ordered W0.5Mo0.5 [Fd-3m], Cd at infinite dilution | r²SCAN | cadmium heat of solution: 2.08 eV | ΔH_sol(Cd) at saturation: 2.08 eV | ΔV_rel(Cd): 2.9 Å³